Computed values

According to PET-MAD, harmonic (on a structure that the potential relaxed and DFT didn't), CaZnB2 in R3m has a MLIP-predicted lowest ω_opt(Γ) (< 0 if imaginary) of 127 cm-1, a highest Γ-point phonon frequency without LO-TO splitting (machine-learning potential) of 630 cm-1, a lowest phonon frequency at cell-doubling wavevectors from a machine-learning potential (negative if imaginary) of 32 cm-1 and a MLIP maximum phonon frequency of 693 cm-1. According to r²SCAN, BaCa3Hg4 in P4/mmm has a formation enthalpy of -0.59 eV atom⁻¹.